DFT results

bare monoclinic HfO2(-111), recoil ejection of O from the surface, kick 50° from the outward normal at a random open azimuth to the O atom, which has 2 O-Hf bonds to the surface and is outermost, 1.31 nm² cell at 0 K, one trajectory after a recoil of 16.11 eV | r²SCAN molecular dynamics | highest force resisting the escape of O from the surface 4.92 eV/Å | vertical rise Δz of O at maximum force 0.51 Å | θ_exit (from the surface normal, as the O comes clear) 68 degrees | in-plane kinetic energy of O on leaving the surface 5.06 eV | lattice kinetic energy as the departing O atom clears the slab 0.48 eV | greatest atomic displacement in the substrate at the instant the recoiling O escapes 0.34 Å
bare anatase TiO2(101), recoil ejection of O from the surface, 1.16 nm² slab at 0 K, outermost O with 2 bonds to substrate Ti, launched at 9.947 eV along the outward normal, single run | r²SCAN molecular dynamics | highest force resisting the escape of O from the surface 6.24 eV/Å | vertical rise Δz of O at maximum force 0.71 Å | θ_exit (from the surface normal, as the O comes clear) 41 degrees | in-plane kinetic energy of O on leaving the surface 0.39 eV | lattice kinetic energy as the departing O atom clears the slab 0.77 eV | greatest atomic displacement in the substrate at the instant the recoiling O escapes 0.74 Å
(110) surface of aluminum, initially bare, with 13.3 oxygen atoms added per square nanometer, recoil ejection of O from the surface, 0.90 nm² slab at 0 K, outermost O with 2 bonds to substrate Al, launched at 10.72 eV along the outward normal, single run | r²SCAN molecular dynamics | highest force resisting the escape of O from the surface 6.63 eV/Å | vertical rise Δz of O at maximum force 0.89 Å | θ_exit (from the surface normal, as the O comes clear) 17 degrees | in-plane kinetic energy of O on leaving the surface 0.06 eV | lattice kinetic energy as the departing O atom clears the slab 0.75 eV | greatest atomic displacement in the substrate at the instant the recoiling O escapes 0.42 Å
rearranged form of fluorinated β-Ga2O3(010), with terminal F and bridging F, recoil ejection of O from the surface, single trajectory, O bonded to 4 Ga atoms of the slab and 3.01 Å lower than the highest atom, given 11.9 eV of kinetic energy along the outward normal, 1.37 nm² supercell, T = 0 K | r²SCAN molecular dynamics | highest force resisting the escape of O from the surface 6.96 eV/Å | vertical rise Δz of O at maximum force 0.80 Å | θ_exit (from the surface normal, as the O comes clear) 13 degrees | in-plane kinetic energy of O on leaving the surface 0.05 eV | lattice kinetic energy as the departing O atom clears the slab 1.48 eV | greatest atomic displacement in the substrate at the instant the recoiling O escapes 1.43 Å
uncovered alpha-Al2O3(1-102) surface, recoil ejection of O from the surface, single trajectory, O bonded to 4 Al atoms of the slab and 0.92 Å lower than the highest atom, given 13.66 eV of kinetic energy along the outward normal, 1.22 nm² supercell, T = 0 K | r²SCAN molecular dynamics | highest force resisting the escape of O from the surface 4.80 eV/Å | vertical rise Δz of O at maximum force 1.61 Å | θ_exit (from the surface normal, as the O comes clear) 21 degrees | in-plane kinetic energy of O on leaving the surface 0.05 eV | lattice kinetic energy as the departing O atom clears the slab 1.26 eV | greatest atomic displacement in the substrate at the instant the recoiling O escapes 1.01 Å